Simulation summary

Q: What does RPBE//rev-vdW-DF2 give for Si2H6 decomposition (Si2H6* → 2 SiH3*) on Si-terminated CoSi2(111) predosed with 6.3 CH2CHCH2 per nm² (1.12 nm² cell) (remark: the surface itself rearranges; the layer rearranges into a higher form than its reference, and a lower one may exist; the search may have missed a lower arrangement of the layer; no saddle, and the path may rise further)?
A: The energy of the highest point on the proposed reaction path with respect to the isolated adsorbed products is 1.37 eV.

Task: estimate the rev-vdW-DF2 result for HI dissociation (HI* → H* + I*) on NbSi2(10-12), Si terminated, at an Si precoverage of 9.8 per nm² (1.53 nm² cell) (remark: this method missed its lab check on clean surfaces' barriers; no saddle, as the path falls straight to the products; the top lies below the separated reactants or products).
Answer: energy of the highest point on the proposed reaction path with respect to the isolated adsorbed products 1.54 eV and peak energy of the proposed reaction pathway with respect to the gaseous reactant -0.41 eV

Q: What does r2SCAN+rVV10//rev-vdW-DF2 give for Si3H8* dissociating to SiH3SiHSiH3* + H* on Ni/Si-terminated NiSi(111) at 0.6 iPr-dad/nm² (1.54 nm² cell, iPr-dad: 1,4-diisopropyl-1,4-diazabutadiene) (remark: the same calculation in rev-vdW-DF2 missed its lab check on clean surfaces' barriers; getting through the layer probably has a higher barrier; no saddle, as the path falls straight to the products; the top lies below the separated reactants or products)?
A: The energy of the highest point on the proposed reaction path with respect to the isolated adsorbed products is 1.32 eV and the peak energy of the proposed reaction pathway with respect to the gaseous reactant is -0.89 eV.

Task: estimate the RPBE//rev-vdW-DF2 result for Al(CH3)3* dissociation to Al(CH3)2* and CH3* on Al–Co-terminated CoAl(110) with an adlayer of 14.3 Al atoms nm⁻² (0.91 nm² cell) (remark: an adsorbed state may be short-lived; no saddle, as the path falls straight to the products; DFT didn't follow the whole path; the top lies below the separated reactants or products).
Answer: energy of the highest point on the proposed reaction path with respect to the isolated adsorbed products 0.34 eV

Task: estimate the rev-vdW-DF2 result for the dissociation of adsorbed N2O into adsorbed N2 and O on N(CH3)2-precovered Mo(110) (4.5 N(CH3)2 per nm²) (1.12 nm² cell) (remark: this method missed its lab check on clean surfaces' barriers; the barrier may be far too high, as the path may not begin at the reactant's lowest pose; the barrier may be far too high, as the top wasn't joined to the reactant; no saddle, as the path falls straight to the products).
Answer: energy of the highest point on the proposed reaction path with respect to the isolated adsorbed products 3.68 eV

Task: estimate the r2SCAN+rVV10//rev-vdW-DF2 result for O3* → O2* + O* on Rh(211) precovered with 5.6 Cl/nm² (1.07 nm² cell) (remark: the same calculation in rev-vdW-DF2 missed its lab check on clean surfaces' barriers; an adsorbed state may be short-lived; no saddle, as the path falls straight to the products; the slab's lower magnetic state isn't used; a reactant or product has no intact minimum).
Answer: energy of the highest point on the proposed reaction path with respect to the isolated adsorbed products 1.37 eV

Task: estimate the rev-vdW-DF2 result for the reaction SiH2Cl2* → SiH2Cl* + Cl* on Si-terminated TaSi2(10-12) precovered with 7.9 CH3 per nm² (1.53 nm² cell) (remark: this method missed its lab check on clean surfaces' barriers; the surface itself rearranges; the layer has a lower arrangement that the search missed; the layer rearranges into a higher form than its reference, and a lower one may exist; the barrier may be far too high, as the top wasn't joined to the reactant; no saddle, as the path falls straight to the products; further bonds break past the saddle).
Answer: energy of the highest point on the proposed reaction path with respect to the isolated adsorbed products 3.07 eV